Calculated properties

r2SCAN with a full core hole run on amorphous InGaZnO4 of low density (5.53 g/cm³), O atom (of a hydroxyl; neighbours Zn at 2.05 Å (which has 5 O), In at 2.22 Å (6 O), In at 2.25 Å (6 O); H at 0.967 Å; 0.97 Å from the defect) at interstitial H (charge +1; as a hydroxyl; nearest metals Zn at 2.6 Å, In at 2.7 Å, In at 2.8 Å, Ga at 3.2 Å and Ga at 3.2 Å), 1 eV broadening, energy scale calibrated to ZnO's measured peak (remark: such values missed their lab check; a learned potential made the glass; includes a lasting rearrangement of the glass) finished: O K-edge absorption onset at a cross section of 0.25 Mb = 533.46 eV, centroid energy of the O K-edge absorption spectrum between 528 and 548 eV = 539.43 eV, O K-edge XAS peak position (1st of 4 peaks) = 535.1 eV, position of the 2nd of 4 oxygen K-edge absorption peaks = 536.4 eV, energy of the 3rd of 4 peaks in the O K-edge XAS spectrum = 538.8 eV, O K-edge XANES peak energy (peak 4 of 4) = 546.7 eV